| crystal | space group | method | remark | result |
|---|---|---|---|---|
| Cd4SSe2Te | I-4 | GAM | doubtful | mean electronic relative permittivity 6.979; long-wavelength refractive index (mean over directions) 2.642 |
| SnCdTeO6 | P312, No. 149 | PBEsol+D3(BJ)+U | - | mean electronic relative permittivity 4.167; long-wavelength refractive index (mean over directions) 2.041; birefringence (extraordinary less ordinary index) -0.130 |
| Mo2S2SeTe | Cm | SG4 | - | mean electronic relative permittivity 14.34; long-wavelength refractive index (mean over directions) 3.787 |
| Ag2MgSnCl6 | R3 | AK13 | - | mean electronic relative permittivity 3.296; long-wavelength refractive index (mean over directions) 1.815; birefringence (extraordinary less ordinary index) -0.022 |
| magnesium zirconium titanium nitride (Mg3ZrTi2N6) | C2/m, No. 12 | GGA-PBEsol | doubtful | mean electronic relative permittivity 10.70; long-wavelength refractive index (mean over directions) 3.272 |
| Al3P2As | P-4m2, No. 115 | GGA-PBEsol | doubtful | mean electronic relative permittivity 8.739; mean lattice thermal conductivity at 300 K 35.62 W/(m K); lattice thermal conductivity across the c axis at 300 K 41.93 W/(m K); lattice thermal conductivity along the c axis at 300 K 22.99 W/(m K); mean lattice thermal conductivity at 300 K with a single isotope of each element 35.62 W/(m K); long-wavelength refractive index (mean over directions) 2.956 |
| Rb3KCl4F4 | Amm2, No. 38 | r2SCAN+D3(BJ)-ATM | - | mean electronic relative permittivity 2.516; long-wavelength refractive index (mean over directions) 1.586 |
| lithium azide (LiN3) | I4/mcm, No. 140 | r²SCAN | - | mean electronic relative permittivity 3.160; long-wavelength refractive index (mean over directions) 1.778; birefringence (extraordinary less ordinary index) -0.379 |